Simulation summary

barium calcium platinum boride Ba2CaPt7B2 [R-3m], (10-14) face, top layer Ba, then B by r2SCAN meta-GGA → tensile surface stress τ averaged over in-plane directions 2.5 N/m
Ca-Ga compound CaGa2 [P63/mmc], (10-10) face, top layer half a plane of Ca, then Ga by r2SCAN meta-GGA → tensile surface stress τ averaged over in-plane directions 1.9 N/m
monoclinic Cu6Sn5(510) slab, top layer CuSn3, then 2 Sn by r2SCAN meta-GGA → tensile surface stress τ averaged over in-plane directions 1.8 N/m
lanthanum palladium arsenide La2PdAs2 [P63/mmc], (10-10) face, top layer As (out of La2As), then 2 La (out of La2As) and Pd2As2 by r2SCAN+rVV10 → tensile surface stress τ averaged over in-plane directions 0.9 N/m
scandium oxide ScO [Pmmn], (101) face, top layer 2 O, then O by r2SCAN meta-GGA → tensile surface stress τ averaged over in-plane directions -0.6 N/m
BiSe3Te(102) slab [P21/m], top layer Te, then BiSe by r2SCAN+rVV10 → tensile surface stress τ averaged over in-plane directions 0.7 N/m
V2O(PO4) [I41/amd], (110) surface, ending in half a plane of OP over V2O4 by r2SCAN meta-GGA → tensile surface stress τ averaged over in-plane directions 0.2 N/m
N6Zn(001) slab [P21/c], top layer N, then N, N (out of 3 N), N, 2 N (out of 3 N), Zn and N by r2SCAN+rVV10 → tensile surface stress τ averaged over in-plane directions 0.2 N/m
magnesium iridium oxide MgIr2O6 [P42/mnm], (001) face, top layer half a plane of MgO2, then IrO2 by r2SCAN meta-GGA → tensile surface stress τ averaged over in-plane directions 1.5 N/m
Ba3S5Si(011) slab [Pnma], top layer S, then Ba by r2SCAN+rVV10 → tensile surface stress τ averaged over in-plane directions 0.3 N/m
Tl3AsO4 [P63], (10-10) surface, ending in Tl over O and Tl by r2SCAN meta-GGA → tensile surface stress τ averaged over in-plane directions 0.1 N/m
palladium selenide Pd5Se [C2/m], (21-1) face, top layer Pd, then Pd3Se by r2SCAN meta-GGA → tensile surface stress τ averaged over in-plane directions 1.5 N/m